Computed values

Compound, Space group, Method, Result
Li2CuAlP2, #115, r2SCAN, theoretical least direct gap 1.39 eV
Ba2PdH6, #64, r2SCAN, theoretical least direct gap 1.84 eV
TiNF, #109, HSE06, theoretical least direct gap 3.41 eV; density 3.62 g/cm³
Hf3Ta2O11, #52, HSE06, theoretical least direct gap 4.85 eV; density 9.11 g/cm³; energy above competing phases 28 meV/atom
MgBeSe2, #65, HSE06, theoretical least direct gap 3.90 eV; density 3.52 g/cm³; energy above competing phases 98 meV/atom
Rb2LiScBr6, #225, HSE06, theoretical least direct gap 4.36 eV
MgIn2Se4, #166, HSE06, theoretical least direct gap 1.35 eV; density 4.70 g/cm³; energy above competing phases -16 meV/atom
BiAsO4, #141, r2SCAN, theoretical least direct gap 4.11 eV